Simulation summary

Task: estimate the r²SCAN result for an additional Tl atom in porous low-k organosilicate (SiCOH) containing two CH3 groups for every three Si (charge +1, mean over cells' lowest sites) (remark: this method missed its lab check; the glass is a bond-switching model).
Answer: dNN of Tl 2.83 angstrom